compound & functional & remark & height of the Ni atom above the outermost atomic plane (q = 0) [angstrom] & net Bader charge of Ni in the 0 charge state [e] \\
\hline
adatom of Ni on the S face of free-standing Janus 2H-WSSe monolayer & hybrid DFT (HSE06) & such sites, shapes and spins missed their lab check & 0.95 & 0.28 \\